InGaZnO$_4$ (amorphous), O atom (neighbours Zn at 1.88 Å (which has 3 O), Zn at 1.98 Å (4 O), Zn at 2.05 Å (4 O), Zn at 2.12 Å (4 O); 2.34 Å from the defect) at an O vacancy (charge +2; the missing O was bonded to 2 In and 2 Zn; nearest metals Zn at 2.2 Å, In at 2.3 Å, In at 2.4 Å, Zn at 2.5 Å and Zn at 3.4 Å), 1 eV broadening, energy scale calibrated to ZnO's measured peak | LAK with a full core hole on r2SCAN geometries (remark: not checked against measurements; a learned potential made the glass) | cross section at the 1st of 3 maxima in the O K-edge NEXAFS spectrum 1.11 Mb | O K-edge XAS peak cross-section (peak 2 of 3) 0.75 Mb | absolute height of the 3rd of 3 oxygen K-edge absorption peaks 0.47 Mb